* ZrO2: monoclinic ZrO2 with 1 C and 1 Y added, and 1 Zr removed, in charge state −1, structure 1e742b: PBEsol E − E_start -0.48 eV
* Si: the Si(001) surface with 6 F added, structure df2d05: PBEsol E − E_start -2.59 eV
* HfO2: monoclinic HfO2 with 1 F, 1 La and 1 O added, and 1 Hf removed, in charge state −2, structure aca6ce: PBEsol E − E_start 0.32 eV
* AlN: AlN with 3 N, 1 Sc and 1 Si added, and 2 Al removed, in charge state +1, structure 7dca50: PBEsol E − E_start 0.17 eV
* InAs: the InAs(110) surface with 1 O and 1 Si added, structure 98fe42: PBEsol E − E_start -0.03 eV
* Al2O3: α-Al2O3 with 2 C, 1 O and 1 Si added, and 3 Al removed, in charge state +1, structure a51dac: PBEsol E − E_start -8.75 eV
* In2O3: In2O3 with 3 O and 1 H added, in charge state −1, structure b05f86: r2SCAN E − E_start -0.26 eV
* SiC: 4H-SiC with 1 C and 2 N added, structure a892cc: PBEsol E − E_start -0.94 eV
* BN: monolayer hexagonal BN with 2 B and 2 O added, and 1 N removed, structure c89ad5: PBEsol E − E_start -3.08 eV
* MoTe2: monolayer MoTe2 with 3 Mo added, structure 09208c: PBEsol E − E_start 0.86 eV
* GaN: the GaN(10−10) surface with 2 N and 4 H added, structure 67f3a2: PBEsol E − E_start -6.32 eV
* C: diamond with 1 S, 2 Si and 1 H added, and 3 C removed, in charge state −1, structure ba7e73: PBEsol E − E_start -7.01 eV
* MgO defect geometry 78941d (atoms inserted: 1 C, 1 O and 3 H, atoms removed: 1 Mg, net charge: +1): PBEsol E − E_start -0.57 eV
* SiO2: α-quartz with 1 F, 2 Ge and 2 O added, and 2 Si removed, in charge state −1, structure 1c4a4f: r2SCAN E − E_start -3.11 eV
* TiN: the TiN(001) surface with 3 O added, structure 0df35a: PBEsol E − E_start -2.29 eV
* MoS2: monolayer MoS2 with 3 O added, structure 72b878: r2SCAN E − E_start -6.11 eV